Within PBEsol+SOC, a (001) thin film of NiAu (about 14 Å thick, with palladium in place of the outermost gold) is found to have a density of states within about 0.2 eV of the Fermi energy of 1.096 states/eV per atom, a largest atomic spin magnetic moment of 0.717 Bohr magnetons and a max. abs. orbital moment on a single atom of 0.074 Bohr magnetons.

The (100) surface of Fe5Ni7 [C2/m] (10.5 Å film) was studied in WC, where its density of states within about 0.2 eV of the Fermi energy equals 0.939 states/eV per atom, its spin polarization P close to the Fermi level equals -60.77 % and its largest atomic spin magnetic moment equals 3.107 Bohr magnetons.